Computed values

Compound & Space group & System & Method & Remark & Result & measured \\
\hline
α-nickel sulphide & P63/mmc & -0.75% biaxial strain in the (0001) plane & DFT (LDA) & - & density of states N(E) averaged over approximately EF ± 0.2 eV 0.596 states/eV per atom; energy relative to the unstrained structure 1.170 meV per atom; mean biaxial stress (tension positive) -2.093 GPa & - \\
Cu2Ba2AsSbF2 & P4mm & +2.4% biaxial strain in the (001) plane & DFT (r2SCAN) & - & lattice constant a 4.430 Å; c 8.951 Å; ρ 6.016 g/cc; average nearest-neighbour interatomic distance 2.585 Å; minimum first-shell coordination distance d_min of F 2.653 Å; longest F–X distance (X = first-shell neighbor) 2.666 Å & - \\
Ni4CuCo3 & P2/m & - & hybrid DFT (HSE06) & - & total magnetic moment per atom 1.11 μB per atom & - \\
AgCuY2Se4 & C2/m & C2/m order with 0% unlike pairs & hybrid DFT (HSE06) & - & relative energy vs. Pm ordering 4.071 meV per atom & - \\
MoTaCN & P3m1 & P3m1 order with 19% unlike pairs & DFT-PBEsol & - & density of states N(E) averaged over approximately EF ± 0.4 eV 0.393 states/eV per atom; relative energy vs. the P3m1 ordering with 12% heteroatomic pairs 13.15 meV per atom & - \\
lead titanium oxide (PbTiO3) & P21/m & - & B1WC & - & calculated direct band gap 4.243 eV & - \\
SrSiF & R-3m & - & SevenNet-l3i5 (machine-learned potential) & without LO-TO splitting & highest-frequency Γ mode without LO–TO splitting 297 1/cm & - \\
SnSc3O2 & P63/mmc & +2.25% shear strain between [0001] and [1-100] & DFT-PBEsol & - & density of states N(E) averaged over approximately EF ± 0.4 eV 0.489 states/eV per atom; energy relative to the unstrained structure 1.926 meV per atom; shear stress 1.936 GPa & - \\
IrCo7 & P4/mmm & - & HSE12 & doubtful: the cell isn't fully relaxed & density of states N(E) averaged over approximately EF ± 0.2 eV 0.240 states/eV per atom; near-EF spin polarization -18.49 %; maximum local spin moment 2.360 Bohr magnetons & - \\
Ti5Te6Se2 & C2/m & on the lattice of Hf5Te6Se2 & hybrid DFT (HSE06) & doubtful & total magnetic moment per atom 0.15 μB per atom & - \\
IrSmCa2 & Cmcm & - & SevenNet-0 (machine-learned potential) & - & ΔEf -0.38 eV atom⁻¹ & - \\
Mn3B4 & Immm & at 8 GPa & DFT (r2SCAN) & - & density of states N(E) averaged over approximately EF ± 0.2 eV 0.295 states/eV per atom; near-EF spin polarization -1.30 %; maximum local spin moment 2.455 Bohr magnetons & Mn3B4 (Immm) at ambient pressure: ordered moment 2.92 μB (powder, for Mn, Mn at 2(c) site, neutron diffraction) \\
MnMgSe2 & P-4m2 & +2% biaxial strain in the (001) plane & GW (G0W0@r2SCAN) & - & calculated band gap 2.73 eV & - \\
Hg2SrP2 & P-3m1 & - & DFT-PBEsol & - & elastic tensor component C33 83.99 GPa; elastic tensor component C44 11.15 GPa; Poisson's ratio (Voigt–Reuss–Hill average) 0.325; longitudinal wave speed cL in a polycrystal 3.418 km/s; shear sound speed (polycrystalline) 1.741 km/s; elastic Debye temperature θD 202.9 K & - \\
NbTiSb & P4/nmm & - & MS0 & - & ΔEf -0.38 eV atom⁻¹ & - \\
AlHf2NbO8 & I-4m2 & - & DFT-PBEsol & - & average electron effective mass 1.19 m₀ & - \\